La4AsS3 in I4/mmm by r²SCAN+rVV10 -> net magnetic moment μ 0.00 μB/atom
In15BiPb8O40 in Cm by r2SCAN -> net magnetic moment μ 0.00 μB/atom
Zn3Ca5 in I4/mcm by r2SCAN (remark: the magnetic order is undecided) -> net magnetic moment μ 0.05 μB/atom
Mn6Sr7O19 in C2/m by r2SCAN -> net magnetic moment μ 0.00 μB/atom
GaHg3Mg4 in P4/mmm by r2SCAN -> net magnetic moment μ 0.00 μB/atom
Bi2GaBa in Cmcm by r²SCAN+rVV10 -> net magnetic moment μ 0.00 μB/atom
In31VN32 in Pm-3m by r2SCAN (remark: the magnetic order is undecided) -> net magnetic moment μ 0.03 μB/atom
YRh3 in P63/mmc by r2SCAN -> net magnetic moment μ 0.00 μB/atom